Relaxed structures from a DFT study of these cases:
- W on Ga's site with added H near the interface of amorphous Al2O3 on β-Ga2O3(-201)
- W on Ga's site near the interface of amorphous Al2O3 on β-Ga2O3(-201)

They can include metastable forms and reference structures, such as a clean host or a free molecule. Learned potentials proposed many of the starting structures, and made any amorphous part.

A periodic cell (Al48Ga59HO162W, charge +2), relaxed in r2SCAN:
271
Lattice="10.5862 0 0 0.3246 10.5813 0 0 0 25.3893" pbc="T T T"
Al 0.465 9.962 0.028
Ga 5.987 8.698 0.114
Ga 3.685 6.686 0.195
Ga 9.891 2.299 0.322
Ga 7.856 0.161 0.421
Ga 1.687 4.284 0.385
O 3.372 4.886 0.835
O 5.449 6.968 0.804
O 0.99 2.73 1.1
O 0.393 5.55 1.074
O 7.604 9.11 1.065
O 4.773 9.95 1.108
O 9.618 0.507 1.21
O 3.888 1.917 1.22
O 6.208 4.032 1.15
O 8.385 6.154 1.157
O 6.656 1.432 1.272
O 2.622 7.709 1.297
O 10.498 8.526 1.325
O 8.826 3.395 1.43
O 1.856 10.468 1.353
Ga 4.359 3.778 2.048
Ga 6.459 5.906 2.012
Ga 2.115 1.628 2.163
Ga 1.037 7.211 2.219
Ga 8.705 8.055 2.183
Ga 3.241 9.281 2.151
Ga 5.108 0.78 2.37
Ga 9.366 4.981 2.446
Ga 7.265 2.911 2.451
Ga 10.866 10.154 2.648
O 4.945 5.313 3.14
O 2.799 3.196 3.169
O 7.147 7.363 3.167
O 3.346 0.381 3.28
O 5.503 2.526 3.313
O 9.901 6.736 3.261
O 7.665 4.646 3.356
O 2.071 6.069 3.438
O 1.496 8.871 3.43
O 4.295 8.206 3.453
O 9.285 9.472 3.475
O 0.668 1.17 3.578
O 8.284 1.77 3.603
O 10.493 3.975 3.573
O 6.439 10.265 3.552
Ga 1.65 4.375 3.923
Ga 3.795 6.506 3.957
Ga 6.013 8.521 4.018
Ga 9.928 2.326 4.123
Ga 7.793 0.095 4.164
H 1.478 1.55 4.934
Ga 3.367 0.341 5.104
Ga 5.413 2.653 5.147
Ga 9.765 6.871 5.124
Ga 7.569 4.779 5.194
Ga 1.377 8.941 5.26
O 9.283 5.192 5.731
O 0.871 7.246 5.744
O 4.914 0.991 5.766
O 1.989 1.534 5.809
O 7.089 3.092 5.755
O 3.076 9.376 5.788
O 1.541 4.332 5.853
O 6.451 5.995 5.944
O 3.659 6.597 5.884
O 5.876 8.716 5.912
O 7.694 0.252 6.01
O 9.864 2.38 5.994
O 4.34 3.887 5.982
O 8.625 8.043 5.95
O 10.782 10.133 6.015
Ga 8.082 2.009 7.011
W 2.699 3.282 6.959
Ga 10.211 4.11 7.01
Ga 4.943 5.437 6.976
Ga 1.934 6.312 6.995
Ga 7.098 7.486 6.989
Ga 4.14 8.329 6.965
Ga 9.228 9.544 7.015
Ga 6.291 10.454 6.984
Ga 0.387 1.056 7.098
O 9.276 0.744 8.036
O 6.533 1.427 8.008
O 0.881 2.785 7.969
O 8.72 3.533 8.041
O 3.178 5.023 7.962
O 0.405 5.598 7.966
O 5.317 7.129 7.998
O 2.57 7.776 8.012
O 7.479 9.207 8.009
O 4.738 9.888 7.977
O 3.701 2.15 8.142
O 1.573 0.028 8.202
O 5.92 4.296 8.226
O 8.138 6.379 8.207
O 10.309 8.465 8.209
Ga 3.255 0.418 8.825
Ga 5.451 2.631 8.828
Ga 7.592 4.748 8.849
Ga 9.824 6.797 8.816
Ga 1.389 8.941 8.816
Ga 9.169 0.906 9.913
Ga 0.767 3.032 9.872
Ga 2.971 5.157 9.889
Ga 5.169 7.261 9.883
Ga 7.345 9.355 9.889
O 2.498 3.444 10.326
O 0.306 1.333 10.38
O 4.674 5.577 10.413
O 6.874 7.664 10.414
O 9.047 9.784 10.408
O 3.121 0.648 10.633
O 8.004 2.125 10.622
O 5.263 2.76 10.65
O 10.196 4.248 10.597
O 1.808 6.355 10.633
O 3.993 8.463 10.603
O 6.171 10.577 10.6
O 7.46 4.891 10.693
O 9.674 6.98 10.662
O 1.255 9.097 10.651
Ga 1.336 0.281 11.657
Ga 6.466 1.526 11.676
Ga 3.517 2.417 11.675
Ga 8.653 3.66 11.679
Ga 5.689 4.538 11.733
Ga 0.248 5.77 11.701
Ga 7.883 6.629 11.733
Ga 2.448 7.88 11.68
Ga 10.079 8.731 11.688
Ga 4.641 9.988 11.662
O 1.964 1.828 12.614
O 4.102 3.97 12.64
O 10.691 10.291 12.629
O 4.722 1.173 12.716
O 6.909 3.292 12.737
O 6.308 6.074 12.704
O 8.523 8.17 12.665
O 2.874 9.62 12.672
O 7.523 0.432 12.82
O 9.715 2.568 12.806
O 1.305 4.668 12.815
O 9.115 5.407 12.77
O 0.688 7.534 12.785
O 5.691 8.899 12.821
O 3.465 6.841 12.926
Ga 9.208 0.902 13.371
Ga 0.807 3.01 13.407
Ga 7.367 9.347 13.437
Ga 2.953 5.159 13.47
Ga 5.15 7.275 13.489
Al 4.664 1.208 14.535
Al 6.879 3.381 14.55
Al 2.789 9.737 14.453
Al 9.132 5.497 14.609
Al 0.56 7.644 14.617
O 4.453 10.145 14.93
O 6.296 1.754 14.988
O 1.292 0.262 15.133
O 8.544 3.87 15.059
O 0.188 5.969 15.101
O 9.078 0.987 15.193
O 0.731 2.929 15.222
O 5.657 4.535 15.202
O 2.166 8.236 15.161
O 3.518 2.314 15.346
O 2.873 5.053 15.267
O 8.001 6.681 15.306
O 5.322 7.375 15.322
O 7.26 9.492 15.264
O 9.979 8.761 15.395
Al 6.427 6.074 15.93
Al 1.848 1.724 16.016
Al 7.295 0.683 16.129
Al 4.058 3.898 16.103
Al 9.632 2.74 16.223
Al 5.555 9.057 16.179
Al 10.489 10.358 16.184
Al 8.453 8.298 16.434
Al 1.351 5.157 16.454
Al 2.339 8.312 16.976
O 5.635 0.14 17.054
O 0.105 1.383 17.123
O 7.962 2.27 17.056
O 10.466 4.182 17.185
O 8.717 10.209 17.242
O 1.493 6.786 17.338
O 6.741 8.082 17.34
O 3.946 9.057 17.26
O 2.642 4.172 17.428
O 6.931 5.244 17.392
O 1.036 9.465 17.448
O 2.602 1.043 17.546
O 5.089 3.514 17.66
O 9.302 7.192 17.699
Al 4.089 0.151 17.922
Al 6.969 3.405 18.095
Al 1.077 0.433 18.286
Al 8.208 5.938 18.366
Al 3.808 4.116 18.722
Al 0.318 7.419 18.684
Al 7.786 0.532 18.831
Al 10.209 4.101 18.92
O 8.457 4.25 18.993
Al 6.622 8.265 19.116
O 6.62 1.909 19.166
O 10.695 5.746 19.552
O 2.102 7.906 19.614
O 4.364 0.443 19.67
O 4.176 5.562 19.658
O 7.477 6.801 19.723
O 4.92 8.337 19.718
O 7.537 9.628 19.717
O 9.134 0.682 19.905
O 0.458 2.867 19.855
O 10.298 8.582 19.922
O 1.162 0.169 19.955
O 3.489 2.938 20
Al 3.603 7.173 20.111
Al 5.211 2.062 20.275
Al 1.938 3.067 20.808
Al 1.231 9.101 20.841
Al 4.406 9.71 20.794
Al 10.529 1.273 20.897
Al 9.056 9.597 20.861
O 5.819 3.721 20.963
Al 5.035 5.301 21.329
Al 0.332 5.828 21.296
Al 7.989 6.493 21.393
O 1.667 4.661 21.658
O 9.251 5.244 21.847
O 4.08 6.857 21.804
O 2.907 9.425 21.769
O 1.571 1.823 21.947
O 8.648 8.03 21.92
O 10.602 10.238 21.932
O 5.404 1.477 21.978
O 0.914 7.328 22.001
O 6.41 6.241 22.081
O 5.526 9.318 22.099
O 9.5 2.211 22.247
O 8.146 10.526 22.347
Al 6.156 0.066 22.742
Al 5.616 3.144 22.744
O 4.301 4.416 22.766
Al 5.481 7.637 22.821
Al 8.903 3.744 22.888
Al 2.658 4.772 23.145
Al 9.268 0.648 23.207
O 7.205 3.713 23.484
Al 3.104 9.409 23.549
Al 1.742 1.725 23.662
Al 0.977 7.383 23.73
Al 8.623 8.322 23.657
O 6.921 7.973 23.999
O 3.051 0.532 24.102
O 2.072 3.413 24.137
O 2.174 6.12 24.23
O 9.864 7.069 24.242
O 4.259 8.145 24.198
O 1.532 8.958 24.284
O 0.247 1.044 24.376
O 5.277 2.437 24.403
O 9.759 4.147 24.426
O 9.414 9.748 24.432
O 6.195 10.507 24.505
O 8.265 1.69 24.696
Al 4.492 0.991 25.109
Al 6.829 2.898 25.116
Al 9.579 5.683 25.28

A periodic cell (Al48Ga59HO162W, net moment 2 μB), relaxed in r2SCAN:
271
Lattice="10.5862 0 0 0.3246 10.5813 0 0 0 25.3893" pbc="T T T"
Al 0.462 9.959 0.029
Ga 5.978 8.703 0.11
Ga 3.682 6.682 0.202
Ga 9.879 2.289 0.323
Ga 7.846 0.165 0.416
Ga 1.686 4.271 0.415
O 3.375 4.881 0.81
O 5.45 6.968 0.773
O 0.398 5.548 1.046
O 7.607 9.104 1.035
O 0.98 2.708 1.073
O 6.197 4.033 1.139
O 8.384 6.152 1.132
O 4.768 9.967 1.083
O 9.605 0.506 1.188
O 6.646 1.442 1.243
O 3.875 1.925 1.221
O 2.612 7.728 1.261
O 10.498 8.531 1.301
O 1.849 10.473 1.332
O 8.797 3.401 1.385
Ga 6.452 5.905 2.001
Ga 4.338 3.786 2.072
Ga 2.099 1.639 2.184
Ga 1.041 7.22 2.22
Ga 8.702 8.056 2.178
Ga 3.231 9.288 2.151
Ga 5.096 0.792 2.382
Ga 9.357 4.983 2.441
Ga 7.252 2.918 2.453
Ga 10.86 10.159 2.644
O 4.941 5.327 3.11
O 7.14 7.367 3.139
O 2.755 3.231 3.156
O 9.898 6.742 3.235
O 3.342 0.382 3.275
O 5.497 2.525 3.312
O 7.655 4.648 3.337
O 2.08 6.079 3.401
O 4.298 8.205 3.42
O 1.5 8.879 3.411
O 0.652 1.167 3.545
O 10.492 3.967 3.532
O 9.277 9.476 3.453
O 6.445 10.259 3.523
O 8.289 1.764 3.569
Ga 1.633 4.413 4.006
Ga 3.798 6.507 3.967
Ga 6.01 8.518 4.024
Ga 9.925 2.33 4.124
Ga 7.788 0.098 4.17
H 1.488 1.571 4.932
Ga 3.383 0.327 5.11
Ga 9.749 6.888 5.109
Ga 5.419 2.648 5.167
Ga 7.554 4.78 5.188
Ga 1.377 8.954 5.254
O 7.111 3.077 5.735
O 9.257 5.213 5.711
O 0.841 7.283 5.738
O 4.939 0.969 5.761
O 2.014 1.522 5.784
O 3.083 9.361 5.776
O 4.32 3.898 5.889
O 1.428 4.532 5.877
O 6.427 5.984 5.934
O 3.671 6.599 5.875
O 8.605 8.055 5.938
O 5.872 8.711 5.908
O 7.701 0.253 6.01
O 9.882 2.373 5.986
O 10.785 10.152 6.005
Ga 8.102 2.021 7.018
W 2.671 3.251 6.958
Ga 10.247 4.152 6.977
Ga 4.906 5.395 6.951
Ga 1.892 6.256 6.954
Ga 7.075 7.48 6.972
Ga 4.121 8.302 6.973
Ga 9.226 9.55 6.999
Ga 6.287 10.46 7.017
Ga 0.398 1.067 7.101
O 9.296 0.749 8.041
O 6.591 1.415 8.038
O 0.854 2.816 7.984
O 8.73 3.558 8.02
O 3.134 5.031 7.977
O 0.367 5.626 8.017
O 5.306 7.098 7.996
O 2.54 7.755 7.989
O 7.479 9.204 8.012
O 4.744 9.837 8
O 1.577 0.039 8.21
O 3.813 2.074 8.222
O 5.907 4.293 8.22
O 8.105 6.405 8.22
O 10.284 8.499 8.229
Ga 3.279 0.43 8.819
Ga 5.454 2.614 8.829
Ga 7.583 4.752 8.826
Ga 9.796 6.823 8.816
Ga 1.392 8.939 8.797
Ga 9.178 0.897 9.905
Ga 0.775 3.024 9.868
Ga 2.979 5.145 9.866
Ga 5.173 7.242 9.867
Ga 7.345 9.35 9.88
O 0.306 1.331 10.412
O 2.495 3.442 10.368
O 4.671 5.571 10.443
O 6.865 7.669 10.442
O 9.037 9.788 10.44
O 10.209 4.228 10.635
O 4.004 8.436 10.627
O 6.179 10.566 10.622
O 3.118 0.62 10.658
O 8.025 2.11 10.65
O 5.295 2.765 10.682
O 7.469 4.886 10.692
O 1.824 6.33 10.667
O 9.669 6.977 10.679
O 1.256 9.083 10.652
Ga 1.351 0.267 11.651
Ga 6.474 1.519 11.675
Ga 3.527 2.403 11.669
Ga 8.661 3.652 11.677
Ga 5.695 4.52 11.726
Ga 0.257 5.755 11.695
Ga 7.889 6.619 11.73
Ga 2.454 7.863 11.675
Ga 10.085 8.721 11.686
Ga 4.642 9.972 11.655
O 1.98 1.806 12.646
O 10.704 10.275 12.649
O 4.731 1.163 12.731
O 4.116 3.948 12.673
O 6.32 6.055 12.725
O 8.531 8.158 12.689
O 2.876 9.599 12.687
O 9.711 2.571 12.843
O 6.926 3.29 12.756
O 9.118 5.401 12.787
O 0.689 7.525 12.797
O 5.684 8.9 12.849
O 7.518 0.436 12.851
O 1.298 4.669 12.853
O 3.461 6.838 12.957
Ga 9.216 0.893 13.364
Ga 0.817 2.996 13.404
Ga 7.369 9.339 13.429
Ga 2.962 5.145 13.466
Ga 5.156 7.261 13.482
Al 4.667 1.206 14.533
Al 6.883 3.377 14.55
Al 2.792 9.728 14.454
Al 9.136 5.489 14.61
Al 0.563 7.637 14.61
O 6.295 1.756 15.013
O 4.45 10.148 14.954
O 8.541 3.868 15.092
O 0.187 5.968 15.123
O 1.294 0.246 15.154
O 9.081 0.982 15.199
O 0.737 2.919 15.232
O 5.661 4.527 15.218
O 2.165 8.231 15.171
O 2.877 5.047 15.274
O 8.009 6.673 15.324
O 5.327 7.369 15.328
O 7.263 9.486 15.267
O 3.523 2.307 15.363
O 9.986 8.752 15.403
Al 6.429 6.067 15.93
Al 1.854 1.716 16.017
Al 7.306 0.669 16.121
Al 4.06 3.895 16.105
Al 9.64 2.729 16.225
Al 5.56 9.05 16.174
Al 10.496 10.351 16.182
Al 8.457 8.293 16.43
Al 1.355 5.153 16.451
Al 2.342 8.306 16.977
O 5.646 0.127 17.07
O 0.107 1.373 17.132
O 7.973 2.247 17.086
O 10.473 4.176 17.192
O 8.726 10.197 17.239
O 1.502 6.779 17.349
O 6.747 8.078 17.343
O 3.948 9.048 17.267
O 2.643 4.168 17.437
O 6.925 5.244 17.403
O 1.036 9.453 17.46
O 2.604 1.034 17.551
O 5.09 3.51 17.67
O 9.307 7.191 17.705
Al 4.092 0.142 17.92
Al 6.971 3.404 18.101
Al 1.077 0.424 18.29
Al 8.205 5.944 18.368
Al 3.809 4.117 18.726
Al 0.322 7.427 18.684
Al 7.795 0.549 18.813
Al 10.213 4.108 18.923
O 8.461 4.256 18.995
Al 6.627 8.278 19.114
O 6.621 1.915 19.176
O 10.702 5.752 19.555
O 2.104 7.912 19.618
O 4.362 0.448 19.668
O 4.176 5.567 19.654
O 7.479 6.811 19.723
O 4.923 8.345 19.71
O 7.544 9.642 19.705
O 9.145 0.694 19.886
O 0.463 2.876 19.859
O 10.298 8.589 19.919
O 1.168 0.173 19.959
O 3.486 2.944 20.006
Al 3.608 7.18 20.107
Al 5.208 2.068 20.276
Al 1.936 3.076 20.819
Al 1.229 9.104 20.849
Al 4.408 9.716 20.793
Al 10.53 1.279 20.898
Al 9.056 9.613 20.859
O 5.815 3.727 20.961
Al 5.034 5.307 21.331
Al 0.329 5.835 21.3
Al 7.988 6.505 21.395
O 1.666 4.671 21.663
O 9.244 5.251 21.835
O 4.087 6.867 21.794
O 2.912 9.432 21.767
O 8.645 8.043 21.919
O 10.599 10.246 21.921
O 5.395 1.482 21.973
O 1.57 1.829 21.951
O 0.908 7.341 21.994
O 6.409 6.247 22.077
O 5.545 9.322 22.076
O 9.496 2.218 22.23
O 8.145 10.554 22.318
Al 6.159 0.075 22.736
Al 5.61 3.145 22.752
O 4.294 4.419 22.759
Al 5.482 7.65 22.82
Al 8.894 3.746 22.883
Al 9.261 0.657 23.208
Al 2.654 4.775 23.159
O 7.197 3.714 23.478
Al 3.103 9.422 23.554
Al 1.739 1.732 23.672
Al 0.98 7.39 23.728
Al 8.626 8.314 23.665
O 6.92 7.977 23.986
O 3.053 0.543 24.096
O 2.066 3.419 24.139
O 2.188 6.144 24.204
O 9.866 7.062 24.226
O 4.265 8.168 24.177
O 1.526 8.971 24.264
O 0.239 1.042 24.357
O 5.274 2.434 24.398
O 9.759 4.155 24.396
O 9.413 9.746 24.409
O 6.195 10.509 24.488
O 8.262 1.683 24.667
Al 4.492 0.987 25.125
Al 6.825 2.898 25.13
Al 9.583 5.675 25.272

A periodic cell (Al48Ga59HO162W, charge +1, net moment 1 μB), relaxed in r2SCAN:
271
Lattice="10.5862 0 0 0.3246 10.5813 0 0 0 25.3893" pbc="T T T"
Al 0.461 9.963 0.031
Ga 5.979 8.704 0.113
Ga 3.68 6.688 0.203
Ga 9.881 2.297 0.326
Ga 7.846 0.166 0.422
Ga 1.685 4.278 0.411
O 3.372 4.887 0.827
O 5.447 6.971 0.79
O 0.981 2.719 1.088
O 6.2 4.035 1.149
O 0.393 5.551 1.064
O 8.383 6.154 1.15
O 7.604 9.108 1.052
O 4.766 9.967 1.1
O 9.608 0.507 1.201
O 3.876 1.929 1.231
O 6.645 1.441 1.261
O 2.614 7.723 1.283
O 10.497 8.528 1.317
O 1.85 10.475 1.346
O 8.812 3.401 1.416
Ga 6.455 5.907 2.008
Ga 4.339 3.788 2.074
Ga 2.099 1.643 2.187
Ga 1.039 7.217 2.227
Ga 8.702 8.056 2.182
Ga 3.232 9.291 2.156
Ga 5.096 0.794 2.385
Ga 7.254 2.919 2.456
Ga 9.364 4.982 2.45
Ga 10.861 10.157 2.647
O 4.943 5.327 3.125
O 2.762 3.228 3.172
O 9.897 6.742 3.25
O 7.142 7.368 3.155
O 3.34 0.388 3.287
O 5.496 2.53 3.322
O 7.658 4.649 3.35
O 2.076 6.076 3.42
O 4.299 8.21 3.429
O 1.497 8.88 3.423
O 9.277 9.475 3.464
O 6.443 10.263 3.533
O 0.651 1.169 3.557
O 8.285 1.766 3.581
O 10.497 3.972 3.557
Ga 1.639 4.406 4.014
Ga 3.796 6.514 3.963
Ga 6.011 8.524 4.022
Ga 9.922 2.332 4.122
Ga 7.789 0.098 4.169
H 1.469 1.545 4.941
Ga 3.371 0.333 5.118
Ga 9.751 6.884 5.118
Ga 5.416 2.648 5.17
Ga 7.554 4.779 5.195
Ga 1.375 8.95 5.262
O 7.105 3.079 5.739
O 9.258 5.211 5.718
O 0.842 7.278 5.743
O 4.932 0.97 5.758
O 1.981 1.495 5.804
O 3.082 9.36 5.775
O 4.337 3.894 5.931
O 1.442 4.526 5.895
O 6.434 5.987 5.941
O 3.676 6.604 5.868
O 8.607 8.051 5.942
O 5.876 8.711 5.906
O 7.697 0.25 6.009
O 9.871 2.375 5.983
O 10.777 10.142 6.008
W 2.681 3.25 6.948
Ga 8.101 2.018 7.014
Ga 10.242 4.146 6.98
Ga 4.914 5.409 6.966
Ga 1.897 6.257 6.957
Ga 7.08 7.481 6.978
Ga 4.123 8.303 6.966
Ga 9.223 9.547 7.006
Ga 6.288 10.458 7.008
Ga 0.395 1.057 7.1
O 9.29 0.745 8.037
O 6.58 1.418 8.024
O 0.861 2.802 7.962
O 8.732 3.553 8.02
O 3.15 5.042 7.961
O 0.369 5.619 8.014
O 5.311 7.108 7.995
O 2.542 7.757 7.982
O 7.478 9.204 8.01
O 4.743 9.843 7.985
O 1.578 0.029 8.205
O 3.803 2.078 8.189
O 5.917 4.292 8.222
O 8.112 6.398 8.215
O 10.289 8.489 8.222
Ga 3.276 0.427 8.81
Ga 5.45 2.616 8.823
Ga 7.589 4.748 8.83
Ga 9.8 6.817 8.816
Ga 1.393 8.934 8.797
Ga 9.178 0.898 9.906
Ga 0.778 3.026 9.856
Ga 2.981 5.147 9.856
Ga 5.175 7.246 9.872
Ga 7.347 9.35 9.883
O 2.5 3.442 10.342
O 0.311 1.331 10.388
O 4.675 5.57 10.425
O 6.872 7.665 10.427
O 9.043 9.785 10.423
O 3.121 0.625 10.642
O 8.022 2.113 10.634
O 10.21 4.229 10.615
O 1.825 6.334 10.649
O 4.002 8.442 10.612
O 1.259 9.083 10.644
O 6.178 10.569 10.607
O 5.29 2.763 10.668
O 7.473 4.886 10.686
O 9.673 6.976 10.671
Ga 1.35 0.27 11.643
Ga 6.474 1.521 11.672
Ga 3.527 2.406 11.662
Ga 8.663 3.652 11.674
Ga 5.695 4.522 11.722
Ga 0.26 5.755 11.689
Ga 7.89 6.619 11.729
Ga 2.455 7.864 11.672
Ga 10.087 8.722 11.683
Ga 4.642 9.976 11.653
O 1.977 1.813 12.623
O 10.702 10.282 12.63
O 4.729 1.164 12.719
O 6.925 3.289 12.743
O 4.113 3.953 12.654
O 6.317 6.06 12.709
O 8.529 8.162 12.675
O 2.877 9.604 12.675
O 7.523 0.431 12.833
O 9.716 2.566 12.823
O 1.304 4.666 12.834
O 9.121 5.4 12.775
O 0.692 7.526 12.786
O 5.69 8.897 12.831
O 3.465 6.836 12.94
Ga 9.216 0.894 13.364
Ga 0.817 2.998 13.4
Ga 7.37 9.34 13.429
Ga 2.962 5.147 13.464
Ga 5.157 7.264 13.48
Al 2.793 9.729 14.448
Al 4.668 1.205 14.529
Al 6.885 3.377 14.546
Al 9.138 5.489 14.605
Al 0.565 7.638 14.608
O 4.454 10.144 14.939
O 6.298 1.753 14.998
O 1.296 0.25 15.141
O 8.546 3.866 15.075
O 0.191 5.967 15.111
O 9.082 0.981 15.192
O 0.737 2.919 15.223
O 5.663 4.528 15.208
O 2.168 8.231 15.163
O 2.878 5.047 15.267
O 8.009 6.674 15.312
O 5.329 7.37 15.32
O 7.264 9.487 15.262
O 3.523 2.308 15.353
O 9.986 8.754 15.396
Al 6.431 6.067 15.926
Al 1.854 1.716 16.013
Al 7.304 0.673 16.122
Al 4.061 3.894 16.102
Al 9.639 2.732 16.222
Al 5.56 9.051 16.173
Al 10.495 10.352 16.181
Al 8.458 8.294 16.429
Al 1.357 5.154 16.45
Al 2.343 8.307 16.972
O 5.643 0.131 17.061
O 0.108 1.375 17.125
O 7.97 2.254 17.072
O 10.473 4.176 17.187
O 8.724 10.2 17.239
O 1.501 6.782 17.344
O 6.746 8.079 17.34
O 3.95 9.05 17.262
O 2.646 4.17 17.431
O 6.929 5.244 17.396
O 2.605 1.036 17.547
O 1.038 9.456 17.454
O 5.091 3.512 17.665
O 9.307 7.191 17.701
Al 4.094 0.144 17.919
Al 6.972 3.404 18.095
Al 1.079 0.427 18.287
Al 8.207 5.942 18.366
Al 3.81 4.117 18.723
Al 0.322 7.424 18.684
Al 7.791 0.542 18.819
Al 10.213 4.106 18.92
O 8.46 4.254 18.992
Al 6.625 8.273 19.113
O 6.621 1.914 19.172
O 10.699 5.75 19.554
O 2.103 7.91 19.62
O 4.364 0.446 19.669
O 4.176 5.565 19.658
O 7.478 6.806 19.723
O 4.922 8.342 19.716
O 7.54 9.636 19.709
O 9.138 0.69 19.896
O 0.46 2.874 19.86
O 10.298 8.587 19.921
O 1.163 0.173 19.958
O 3.487 2.942 20.004
Al 3.606 7.177 20.11
Al 5.209 2.066 20.276
Al 1.937 3.073 20.816
Al 1.23 9.104 20.846
Al 4.407 9.714 20.794
Al 10.528 1.278 20.898
Al 9.055 9.607 20.86
O 5.816 3.724 20.967
Al 5.033 5.305 21.333
Al 0.329 5.832 21.299
Al 7.987 6.501 21.394
O 1.665 4.668 21.664
O 9.245 5.249 21.844
O 4.083 6.864 21.801
O 2.909 9.431 21.77
O 8.645 8.039 21.921
O 10.599 10.245 21.928
O 5.397 1.48 21.978
O 1.57 1.829 21.953
O 0.908 7.335 22.001
O 6.408 6.246 22.08
O 5.534 9.322 22.09
O 9.495 2.216 22.241
O 8.143 10.542 22.335
Al 6.155 0.072 22.743
Al 5.609 3.145 22.751
O 4.294 4.419 22.766
Al 5.48 7.645 22.822
Al 8.894 3.747 22.889
Al 9.263 0.654 23.209
Al 2.653 4.776 23.157
O 7.196 3.714 23.486
Al 3.101 9.42 23.554
Al 1.737 1.733 23.672
Al 0.976 7.389 23.732
Al 8.623 8.32 23.662
O 6.919 7.977 23.995
O 3.048 0.541 24.105
O 2.064 3.421 24.145
O 2.182 6.138 24.221
O 9.863 7.067 24.238
O 4.261 8.16 24.192
O 1.526 8.968 24.277
O 0.239 1.046 24.369
O 5.269 2.436 24.405
O 9.753 4.152 24.416
O 9.412 9.749 24.422
O 6.192 10.51 24.501
O 8.259 1.69 24.688
Al 4.487 0.99 25.127
Al 6.82 2.9 25.127
Al 9.579 5.681 25.281
